Simulation summary

* GaAlS$_{3}$ (space group Cm, #8): GGA-PBE average electron effective mass 0.19 m_e
* ordered ScGa$_{0.5}$Al$_{0.5}$O$_{3}$ (space group P$\bar{6}$m2, #187): GGA-PBEsol atomic volume 10.6 Å3/atom